Computed values

| Formula | Symmetry | Case | Theory | Remark | on-site spring constant k_min of copper in the most compliant direction [eV/Å²] | on-site IFC of Cu (intermediate axis) [eV/Å²] | Maximum principal value of the onsite force-constant tensor Φ_ii of the copper atom [eV/Å²] |
|---|---|---|---|---|---|---|---|
| 4H-SiC | P63mc | Cu on Si's site, 4H polytype, hexagonal (h) Si site, charge -2, 1 unpaired electron | r2SCAN | rough, as its electronic state depends on the k-points; sensitive to a small gap between the defect's levels | 8.6 | 11.2 | 11.9 |